Computed values

- gas-phase reaction e + Au(N2) → N2⁺ + Au + 2e: CCSD(T)//ωB97X-D3(BJ) (remark: not checked against measurements) thermochemical threshold energy at 0 K 15.57 eV
- gas-phase dissociative ionization e⁻ + MoO(Me-amd) → MoO⁺ + Me-amd + 2 e⁻, Me-amd: N,N'-dimethylacetamidinato: r2SCAN-D4//ωB97X-D3(BJ) (remark: not checked against measurements; a ground state's spin is unsure) thermochemical threshold energy at 0 K 12.06 eV
- gas-phase electron-impact dissociative ionization AgCl(C2H4) + e⁻ → Cl⁺ + Ag(C2H4) + 2e⁻: PBE0-D3(BJ)//ωB97X-D3(BJ) (remark: not checked against measurements) thermochemical threshold energy at 0 K 17.15 eV
- gas-phase dipolar dissociation e⁻ + TiF4(PH3) → TiF4⁻ + PH3⁺ + e⁻: r2SCAN-D4//ωB97X-D3(BJ) (remark: not checked against measurements) thermochemical threshold energy at 0 K 8.74 eV
- the gas-phase dissociative electron attachment e⁻ + TiCpF2 → TiF2⁻ + Cp: PBE0-D3(BJ)//ωB97X-D3(BJ) (remark: not checked against measurements) thermochemical threshold energy at 0 K 3.24 eV
- gas-phase electron–ZnI2 collision process yielding the ZnI⁺ fragment ion, a neutral I atom and 2 free electrons: r2SCAN-D4//ωB97X-D3(BJ) (remark: not checked against measurements) thermochemical threshold energy at 0 K 11.67 eV
- gas-phase dissociative electron attachment e⁻ + SnCl3(NHMe) → SnCl2(NHMe)⁻ + Cl: ωB97M-V//ωB97X-D3(BJ) (remark: not checked against measurements) thermochemical threshold energy at 0 K 0.20 eV
- gas-phase dissociative ionization e⁻ + Zn(acac)2 → Zn(acac)⁺ + acac + 2 e⁻, acac: acetylacetonato: ωB97M-V//ωB97X-D3(BJ) (remark: not checked against measurements) thermochemical threshold energy at 0 K 11.05 eV
- the gas-phase ion-pair formation e⁻ + Hf(NMe2) → Hf⁺ + NMe2⁻ + e⁻: CCSD(T)//ωB97X-D3(BJ) (remark: not checked against measurements; an atom's spin-orbit lowering may be too small) thermochemical threshold energy at 0 K 9.94 eV
- gas-phase ion-pair formation e⁻ + In(hmds) → In⁺ + hmds⁻ + e⁻, hmds: bis(trimethylsilyl)amido: ωB97M-V//ωB97X-D3(BJ) (remark: not checked against measurements) thermochemical threshold energy at 0 K 6.66 eV
- the gas-phase dissociative electron attachment e⁻ + AlMe3(PMe3) → AlMe2(PMe3) + CH3⁻: ωB97M-V//ωB97X-D3(BJ) (remark: not checked against measurements) thermochemical threshold energy at 0 K 3.64 eV
- gas-phase ion-pair formation e⁻ + InMe(OSiH3) → InMe⁺ + SiH3O⁻ + e⁻: PBE0-D3(BJ)//ωB97X-D3(BJ) (remark: not checked against measurements) thermochemical threshold energy at 0 K 6.92 eV
- Mo(NH2)3⁺ + NH2 + 2e⁻ channel in electron ionization of gas-phase Mo(NH2)4: B2GP-PLYP-D3(BJ)//ωB97X-D3(BJ) (remark: not checked against measurements) thermochemical threshold energy at 0 K 9.66 eV
- gas-phase electron–CHF2CHF collision process yielding the CHF2CF⁺ fragment ion, a neutral H atom and 2 free electrons, parent molecule: 1,2,2-trifluoroethyl radical: B2GP-PLYP-D3(BJ)//ωB97X-D3(BJ) (remark: not checked against measurements) thermochemical threshold energy at 0 K 14.07 eV
- the gas-phase ion-pair formation e⁻ + IrCp(thf) → IrCp⁻ + THF⁺ + e⁻, thf: tetrahydrofuran: r2SCAN-D4//ωB97X-D3(BJ) (remark: not checked against measurements; a ground state's spin is unsure) thermochemical threshold energy at 0 K 8.95 eV
- gas-phase dissociative ionization e⁻ + EtCOOH → CH2C(O)OH⁺ (rearranged) + CH3 + 2 e⁻, parent molecule: propionic acid: ωB97M-V//ωB97X-D3(BJ) thermochemical threshold energy at 0 K 11.84 eV
- the gas-phase dissociative ionization e⁻ + BO2 → BO⁺ + O + 2 e⁻: ωB97M-V//ωB97X-D3(BJ) (remark: not checked against measurements) thermochemical threshold energy at 0 K 18.64 eV
- reaction BeI2(g) + e⁻ → BeI⁻(g) + I(g): PBE0-D3(BJ)//ωB97X-D3(BJ) (remark: not checked against measurements) thermochemical threshold energy at 0 K 2.66 eV
- the gas-phase dissociative electron attachment e⁻ + PH(NHMe)2 → PH(NHMe)⁻ + NHMe: PBE0-D3(BJ)//ωB97X-D3(BJ) (remark: not checked against measurements) thermochemical threshold energy at 0 K 2.45 eV
- Cl⁻ + MoO(NH2)⁺ ion-pair channel of gas-phase MoOCl(NH2) under electron impact: r2SCAN-D4//ωB97X-D3(BJ) (remark: not checked against measurements; a ground state's spin is unsure) thermochemical threshold energy at 0 K 8.61 eV
- gas-phase ion-pair formation e⁻ + MeNH2 → CH3⁺ + NH2⁻ + e⁻, parent molecule: methylamine: CCSD(T)//ωB97X-D3(BJ) (remark: not checked against measurements) thermochemical threshold energy at 0 K 12.61 eV
- gas-phase electron–SiHF2Br collision process yielding the SiHF2⁺ fragment ion, a neutral Br atom and 2 free electrons: CCSD(T)//ωB97X-D3(BJ) (remark: not checked against measurements) thermochemical threshold energy at 0 K 12.57 eV
- gas-phase dissociative ionization e⁻ + ZnMe(SiH3) → ZnMe + SiH3⁺ + 2 e⁻: ωB97M-V//ωB97X-D3(BJ) (remark: not checked against measurements) thermochemical threshold energy at 0 K 11.00 eV
- gas-phase dissociative ionization e⁻ + AlH(tBu) → Al(tBu)⁺ + H + 2 e⁻: CCSD(T)//ωB97X-D3(BJ) (remark: not checked against measurements) thermochemical threshold energy at 0 K 9.08 eV
- the gas-phase dissociative ionization e⁻ + Ga(NMe2) → Ga⁺ + NMe2 + 2 e⁻: B2GP-PLYP-D3(BJ)//ωB97X-D3(BJ) (remark: not checked against measurements) thermochemical threshold energy at 0 K 9.15 eV
- electron-induced heterolysis PtO(OH) → PtO⁺ + OH⁻ in the gas phase: ωB97M-V//ωB97X-D3(BJ) (remark: not checked against measurements) thermochemical threshold energy at 0 K 11.29 eV
- dissociative electron attachment to gas-phase H2Se yielding H⁻ and SeH: PBE0-D3(BJ)//ωB97X-D3(BJ) (remark: not checked against measurements) thermochemical threshold energy at 0 K 2.65 eV
- the gas-phase dissociative electron attachment e⁻ + IrFCl2 → IrFCl⁻ + Cl: CCSD(T)//ωB97X-D3(BJ) (remark: not checked against measurements) thermochemical threshold energy at 0 K -0.43 eV
- dissociative (e,2e) ionization of gas-phase OAc to CH3⁺ and neutral CO2, parent molecule: the neutral radical of the acetato ligand: PBE0-D3(BJ)//ωB97X-D3(BJ) (remark: not checked against measurements) thermochemical threshold energy at 0 K 9.55 eV
- O⁻ + NiCl⁺ ion-pair channel of gas-phase NiOCl under electron impact: ωB97M-V//ωB97X-D3(BJ) (remark: not checked against measurements; unsure, as CCSD(T) disagrees) thermochemical threshold energy at 0 K 10.98 eV
- gas-phase dissociative electron attachment e⁻ + RhMe(CO) → RhMe⁻ + CO: CCSD(T)//ωB97X-D3(BJ) (remark: not checked against measurements; some of this molecule's thresholds have a large triples correction; spin-contaminated) thermochemical threshold energy at 0 K 1.20 eV
- dissociative (e,2e) ionization of gas-phase Ni(C2H4)(CO)3 to CO⁺ and neutral Ni(C2H4)(CO)2: B2GP-PLYP-D3(BJ)//ωB97X-D3(BJ) (remark: not checked against measurements) thermochemical threshold energy at 0 K 15.30 eV